{"formula": "NiSi3P3", "sg": "No. 4", "case": "(100)-oriented surface, terminated by half a plane of Si over 2 P and, on the other side, terminated by half a plane of Si over SiP", "xc": "r2SCAN", "average surface formation energy [J m⁻²]": 0.88, "average isotropic surface stress (positive = tensile) [N/m]": 3.2}
{"formula": "Ba3Pt2O7", "sg": "No. 9", "case": "(130)-oriented surface, terminated by Ba5O (out of Ba6O) over 4 O", "xc": "r2SCAN", "electron work function [eV]": 3.47}